[AM05] V3FeN [Cmcm]: electronic DOS in a window of about ±0.4 eV centered on the Fermi energy = 0.957 states/eV per atom
[r2SCAN] Pd3Ni2 [C2/c], (110) slab, 8.2 Å thick: net magnetic moment μ = 0.56 μB/atom
[r²SCAN+SOC] HfZr3NbN5 [I4mm], neutral Nb antisite on the Hf site (Nb_Hf), 50-atom cell, μi = μi(pure element) (remark: doubtful: it includes the strain energy of another functional's geometry): defect formation energy = 1.35 eV
[r²SCAN+D3(BJ)-ATM+SOC] MgIn2Ga2 [P4/mbm], Tl substituting for In, 1 in 12: energy of substitution = 0.25 eV